r2SCAN run on Ruddlesden–Popper Cr₃Sr₄O₁₀, S substitutional on O (S_O) (site 4 of 4), 10% S (remark: not the ground state) finished: lattice constant a = 3.843 angstrom, c-axis lattice parameter = 31.02 angstrom, ⟨d⟩ from the doped site to its 2 NNs = 2.253 angstrom, volume change per atom = 13.73 %
r2SCAN run on ScLa₄Mg₃ (space group P4/mmm, no. 123), (110) slab, 8.2 Å film finished: E_surf = 0.86 J/m^2
PET-MAD-S 1.6 (machine-learned potential) run on AgAuSn2Sb2 (space group Pca21) finished: E_f = 0.03 eV atom⁻¹
PBEsol run on Pd₄CaSr₂Sb₃ (space group P-4m2, no. 115), neutral Pd-site vacancy (V_Pd) (site 3 of 3), 30-atom cell finished: density of states N(E) averaged over approximately E_F ± 0.4 eV = 0.469 states/eV per atom
r2SCAN+SOC run on Ta3Nb3W2C4 (space group P3m1), Pb substituting for Ta (site 2 of 3), 1 in 12 finished: density of states N(E) averaged over approximately E_F ± 0.4 eV = 0.349 states/eV per atom
r2SCAN0 run on Al₅GaN₄P₂ (space group P3m1, no. 156), neutral N-site vacancy (V_N) (site 2 of 4), 36-atom cell finished: theoretical E_gap (HOMO-LUMO) = 0.000 eV
PBEsol run on VTi₂ZrN₄ (space group F222, no. 22) finished: lattice constant a = 6.070 angstrom, b-axis lattice constant = 6.086 angstrom, c-axis lattice parameter = 8.525 angstrom
r2SCAN run on InNi₂Zr₂ (space group Cmmm, no. 65), (110) slab, 15.0 Å film finished: density of states N(E) averaged over approximately E_F ± 0.2 eV = 0.778 states/eV per atom
vdW-DF-C09 run on V7Cr (space group I4/mmm), (100) surface, 4.2 Å film finished: electron work function = 4.30 eV
r2SCAN run on Al₂Mo₂Ti₃C₃ (space group R3m, no. 160), neutral interstitial O atom (Oᵢ), 40-atom cell, from the pure elements finished: ΔE_f = -3.83 eV
PBEsol run on NiIn2 (space group Fddd) finished: V/N = 17.9 Å³/atom
r2SCAN+rVV10 run on Rh4Co (space group R-3m), (11-20) surface, 5.3 Å film finished: theoretical bandgap = 0.00 eV
HSE06 run on Ruddlesden-Popper ZrBa₂O₄ (space group I4/mmm, no. 139) finished: theoretical max. energy gap near E_F = 4.623 eV, theoretical E_gap (HOMO-LUMO) = 4.623 eV
r2SCAN run on Nb3Al2C (space group P4132), Ca substituting for Nb, 1 in 12 finished: lattice constant a = 7.156 angstrom, ⟨d⟩ from the doped site to its 2 NNs = 2.378 angstrom, volume change per atom = 2.583 %
r2SCAN run on CuNiZr₄ (space group I422, no. 97), (100) slab, 9.8 Å film finished: avg. NN distance r_NN = 2.661 angstrom, film thickness (nucleus to nucleus) = 8.235 angstrom, shortest interatomic distance = 2.563 angstrom
HSE06 run on AgMg₂Sr (space group Cmcm, no. 63), (001) slab, 12.6 Å film finished: electron work function = 3.27 eV